Computed values

Formula, Symmetry, Theory, "Electrons per atom (filled shells, Ti 3d)", "Band centre from the Fermi level (filled shells, Ti 3d) [eV]", "Electrons per atom (filled shells, Co 3d)", "Band centre from the Fermi level (filled shells, Co 3d) [eV]", "Electrons per atom (filled shells, Rh 4d)", "Band centre from the Fermi level (filled shells, Rh 4d) [eV]"
TiCoRhGa, "F-43m, no. 216", DFT (r2SCAN), 2.8, -2.60, 7.8, -2.32, 8.3, -3.36